{"compound": "WSTe(001) surface", "space_group": "#216", "system": "5.1 Å slab", "method": "PBEsol", "surface energy [J/m2]": 0.63}
{"compound": "IrPdSi2(010) surface", "space_group": "#11", "system": "5.3 Å slab", "method": "mBEEF", "surface energy [J/m2]": 1.91}
{"compound": "Au2Ag8Zn(110) surface", "space_group": "#12", "system": "7.8 Å slab", "method": "PET-MAD-S 1.6 (machine-learned potential)", "surface energy [J/m2]": 1.13}
{"compound": "WPd5Cu4(110) surface", "space_group": "#123", "system": "7.9 Å slab", "method": "HSE06", "remark": "doubtful: it includes the strain energy of another functional's geometry", "surface energy [J/m2]": 1.66}
{"compound": "In5GaP6(100) surface", "space_group": "#5", "system": "12.3 Å slab", "method": "HSE06", "surface energy [J/m2]": 0.69}
{"compound": "CaAu2AgZn2(10-10) surface", "space_group": "#164", "system": "7.7 Å slab", "method": "SG4", "remark": "doubtful: it includes the strain energy of another functional's geometry", "surface energy [J/m2]": 1.24}
{"compound": "ZrIrGa2(110) surface", "space_group": "#63", "system": "7.7 Å slab", "method": "HSE12s", "remark": "doubtful: it includes the strain energy of another functional's geometry", "surface energy [J/m2]": 2.18}
{"compound": "ordered Mg0.8Cd0.2Te(11-20) surface", "space_group": "#160", "system": "6.8 Å slab", "method": "r2SCAN", "surface energy [J/m2]": 0.38}
{"compound": "BeZnS2(110) surface", "space_group": "#122", "system": "7.2 Å slab", "method": "r2SCAN", "surface energy [J/m2]": 0.60}
{"compound": "CdGeN2", "space_group": "I-42d", "system": "(110) surface, 3.5 Å film", "method": "HSE06", "surface energy [J/m2]": 1.38}
{"compound": "Hf3Zn2(101) surface", "space_group": "#123", "system": "6.3 Å slab", "method": "HISS", "remark": "doubtful: it includes the strain energy of another functional's geometry", "surface energy [J/m2]": 2.08}
{"compound": "Y3AuZn2(10-10) surface", "space_group": "#164", "system": "13.0 Å slab", "method": "PBEsol", "surface energy [J/m2]": 1.28}
{"compound": "BaMgPt2Al", "space_group": "I-4m2", "system": "(100) surface, 8.6 Å film", "method": "r²SCAN+SOC", "remark": "doubtful: it includes the strain energy of another functional's geometry", "surface energy [J/m2]": 0.98}
{"compound": "Ni2AgCuIn2", "space_group": "P3m1", "system": "(11-20) surface, 6.5 Å film", "method": "PBEsol", "surface energy [J/m2]": 1.09}
{"compound": "W4AlSe8", "space_group": "F-43m", "system": "(001) surface, 5.1 Å film", "method": "r²SCAN+D3(BJ)+SOC", "remark": "doubtful: it includes the strain energy of another functional's geometry", "surface energy [J/m2]": 0.60}
{"compound": "Cu2GeSe3(100) surface", "space_group": "#36", "system": "5.8 Å slab", "method": "HSEsol", "remark": "doubtful: it includes the strain energy of another functional's geometry", "surface energy [J/m2]": 0.26}
{"compound": "CaMg2Ir(110) surface", "space_group": "#63", "system": "11.7 Å slab", "method": "r2SCAN", "surface energy [J/m2]": 1.08}
{"compound": "MgSc2Co(110) surface", "space_group": "#123", "system": "4.4 Å slab", "method": "PBEsol", "surface energy [J/m2]": 1.19}
{"compound": "TiRh5Zn2(100) surface", "space_group": "#139", "system": "5.9 Å slab", "method": "HSE12", "remark": "doubtful: it includes the strain energy of another functional's geometry", "surface energy [J/m2]": 2.32}
{"compound": "Sc3O(11-20) surface", "space_group": "#182", "system": "13.9 Å slab", "method": "LDA", "remark": "doubtful: it includes the strain energy of another functional's geometry", "surface energy [J/m2]": 1.83}
{"compound": "Au2Al", "space_group": "Fm-3m", "system": "(110) surface, 4.2 Å film", "method": "PBEsol", "surface energy [J/m2]": 0.99}
{"compound": "Ca2Mg3Ir(10-10) surface", "space_group": "#194", "system": "5.1 Å slab", "method": "r2SCAN", "surface energy [J/m2]": 0.73}
{"compound": "MgPb3S2Se2", "space_group": "R3m", "system": "(11-20) surface, 6.2 Å film", "method": "r2SCAN", "remark": "doubtful: it includes the strain energy of another functional's geometry", "surface energy [J/m2]": 0.52}
{"compound": "ScIn3GaN5(11-20) surface", "space_group": "#160", "system": "5.2 Å slab", "method": "AM05", "remark": "doubtful: it includes the strain energy of another functional's geometry", "surface energy [J/m2]": 1.50}